Computed values

orthorhombic CsNa2LiCl4 (cesium sodium lithium chloride) (Cmcm, no. 63) by r2SCAN+rVV10 => calculated lowest direct bandgap 5.82 eV
tetragonal ClCu2O8Pb2RuSr2 (P4/mmm, no. 123) by HSE06 => calculated lowest direct bandgap 1.41 eV